Formula	System	Method	Remark	Reduction of the lattice thermal conductivity at 300 K [%]	Added thermal resistivity at 300 K [m K/kW]
4H-SiC	tin substituting for carbon (Sn_C), 4H polytype, C(h) site, q = +2, no phonon-carrier scattering, defect concentration 1×10²⁰ cm⁻³, directionally averaged	r2SCAN + T-matrix and Boltzmann transport	this method missed its lab check on dopants that give free carriers; the defect's scattering is probably a little low; rough, as its electronic state depends on the k-points	76	7.3